Zn3Ga (No. 71), +2% biaxial strain parallel to (001), zero out-of-plane strain by DFT-PBE (remark: doubtful) -> total energy per atom referenced to zero strain 5.217 meV per atom
In7N2P3As2 (No. 8), biaxially strained by -1% in the (010) plane by GFN1-xTB (tight binding) -> total energy per atom referenced to zero strain 1.337 meV per atom, mean in-plane stress σ∥ (positive = tensile) -0.918 GPa
Li2RhGa (No. 216), biaxially strained by -1.5% in the (001) plane by PET-OMat-S (machine-learned potential) -> total energy per atom referenced to zero strain 1.401 meV per atom, mean in-plane stress σ∥ (positive = tensile) -1.080 GPa
PtAsF, atomically thin sheet, in-plane uniaxial ε = +0.75%, ⊥ shortest lattice translation by DFT (LDA) -> total energy per atom referenced to zero strain 0.239 meV per atom, in-plane uniaxial stress (+ tensile, − compressive) 0.300 N/m
Zn2In2O5 (P63/mmc), +3% biaxial strain in the (0001) plane, other dimensions held by MACE-MPA-0 (machine-learned potential) -> total energy per atom referenced to zero strain 23.90 meV per atom, mean in-plane stress σ∥ (positive = tensile) 8.703 GPa
magnesium orthogermanate (No. 227), +2% biaxial strain parallel to (110), zero out-of-plane strain by DFT-PBEsol -> total energy per atom referenced to zero strain 9.256 meV per atom, mean in-plane stress σ∥ (positive = tensile) 7.519 GPa
Ge3Si3N8 (No. 6), biaxially strained by -1% in the (010) plane by PET-OMat-S (machine-learned potential) -> total energy per atom referenced to zero strain 3.403 meV per atom, mean in-plane stress σ∥ (positive = tensile) -4.686 GPa
MoSSe, atomically thin sheet, εxx = +3.6%, other strain components zero, x ∥ shortest lattice vector by Stillinger-Weber (force field) -> total energy per atom referenced to zero strain 11.66 meV per atom, in-plane uniaxial stress (+ tensile, − compressive) 3.345 N/m
AgCu11Al4 (P-4m2), +1% biaxial strain in the (001) plane by DFT-PBE (remark: doubtful) -> total energy per atom referenced to zero strain 1.208 meV per atom
C14 TiZn2 (P63/mmc), +3% biaxial strain in the (0001) plane by DFT-PBEsol -> total energy per atom referenced to zero strain 18.23 meV per atom, mean in-plane stress σ∥ (positive = tensile) 6.233 GPa
In2AlSb3 (No. 156), ε_[11-20] = -1%, uniaxial by LAK -> total energy per atom referenced to zero strain 0.770 meV per atom, σ (uniaxial, tension positive) -0.669 GPa
NiCO3 (R-3c), -0.5% biaxial strain in the (0001) plane by SevenNet-0 (machine-learned potential) -> total energy per atom referenced to zero strain 0.404 meV per atom, mean in-plane stress σ∥ (positive = tensile) -1.397 GPa
LaYAu2Bi4 (No. 99), uniaxially strained by +2% along [100], zero transverse strain by PET-OMat-S (machine-learned potential) -> total energy per atom referenced to zero strain 2.734 meV per atom, σ (uniaxial, tension positive) 1.561 GPa
Cd5ZnS3Se3 (No. 156), biaxially strained by -0.5% in the (0001) plane by PET-OMat-S (machine-learned potential) -> total energy per atom referenced to zero strain 0.342 meV per atom, mean in-plane stress σ∥ (positive = tensile) -0.412 GPa
niobium phosphide (No. 109), biaxially strained by +0.8% in the (001) plane by PET-OMAD-S (machine-learned potential) -> total energy per atom referenced to zero strain 1.989 meV per atom, mean in-plane stress σ∥ (positive = tensile) 2.558 GPa
MgZnO2 (No. 166), biaxially strained by -1% in the (0001) plane by DFT-PBE -> total energy per atom referenced to zero strain 2.371 meV per atom, mean in-plane stress σ∥ (positive = tensile) -3.810 GPa